| compound | case | method | remark | result |
|---|---|---|---|---|
| dissociation of adsorbed Al(CH3)2F into adsorbed Al(CH3)2 and F on the Al/Rh-terminated RhAl(110) surface | - | RPBE//rev-vdW-DF2 | this method puts whole depositions too far uphill | reaction energy relative to isolated adsorbed species, without coadsorbate interactions 0.71 eV |
| N2_i molecule in a-In-Ga-Zn-O at an In:Ga:Zn atomic ratio of 10:1:1 | adjacent to a void, where the charge 0 state is an N2 molecule with no metal bound to either N, Fermi energy at the conduction band edge, relative to gaseous N2 | r²SCAN | a learned potential made the glass; not checked against measurements; without dispersion; one site in one model | formation energy of the defect in the 0 charge state 1.12 eV |